Computed values

## low-density a-InGaZnO₄ model with ρ = 5.53 g·cm⁻³, O atom (neighbours Ga at 1.85 Å (which has 4 O), Zn at 1.90 Å (5 O), Zn at 1.92 Å (3 O); 2.61 Å from the defect) at an O vacancy holding two H (charge +1; as two H on metals; the missing O was bonded to 1 Ga and 2 Zn; nearest metals Zn at 1.8 Å, Ga at 2.2 Å, Zn at 2.5 Å, Zn at 3.3 Å and Ga at 3.7 Å)
HSE06 on r²SCAN geometries results
remark: a learned potential made the glass; the structure isn't a minimum in HSE06; this form is never the stable one in HSE06
one-third of the trace of the ¹⁷O hyperfine tensor: -19.3 MHz
principal ¹⁷O hyperfine coupling constant of smallest magnitude: 7.0 MHz
principal ¹⁷O hyperfine coupling constant of intermediate magnitude: 7.2 MHz
principal ¹⁷O hyperfine coupling constant of largest magnitude: -72.0 MHz